Simulation summary

| compound | symmetry | theory | R(450 nm) [%] | R(550 nm) [%] | R(633 nm) [%] | R(650 nm) [%] |
|---|---|---|---|---|---|---|
| Ag4CaSb2 | R-3m, no. 166 | DFT (r2SCAN) | 46 | 53 | 54 | 53 |
| Fe4NiPt5 | P4/mmm | DFT (r2SCAN) | 62 | 62 | 59 | 58 |
| MgLaGe | P4/nmm, no. 129 | DFT (r2SCAN) | 54 | 51 | 52 | 51 |
| Sn3PtPd2La3 | P-62m, no. 189 | DFT (r2SCAN) | 49 | 50 | 54 | 55 |
| Hf4TlInC2 | P-6m2 | DFT (r2SCAN) | 48 | 51 | 52 | 52 |
| Ta2ScBa3O9 | P-3m1, no. 164 | DFT (r2SCAN) | 9 | 6 | 5 | 5 |
| BaLaSn | I4/mmm | DFT (r2SCAN) | 44 | 41 | 40 | 39 |
| Pd6MgP | R-3, no. 148 | DFT (r2SCAN) | 47 | 52 | 57 | 57 |